Calculated properties

Crystal; Space group; System; Theory; Remark; Result
Si2CN4; Aea2; K on C's site; DD-RSH-CAM; this charge state isn't settled; "distance from the K atom to its nearest neighbour, N (charge +3) 2.90 Å; displacement of the K atom from the lattice site (charge +3) 1.58 Å; distance from the K atom to its nearest neighbour, N (charge +2) 2.76 Å; displacement of the K atom from the lattice site (charge +2) 1.35 Å; distance from the K atom to its nearest neighbour, N (charge +1) 2.53 Å; displacement of the K atom from the lattice site (charge +1) 1.22 Å"
ordered Ga₀.₁₂₅Al₀.₈₇₅N; Cm, #8; K incorporated on the Ga sublattice (K_{Ga}), ordered phase of the alloy; r²SCAN; -; "distance from the K atom to its nearest neighbour, N (charge -1) 2.26 Å; displacement of the K atom from the lattice site (charge -1) 0.18 Å; distance from the K atom to its nearest neighbour, N (charge -2) 2.36 Å; displacement of the K atom from the lattice site (charge -2) 0.13 Å"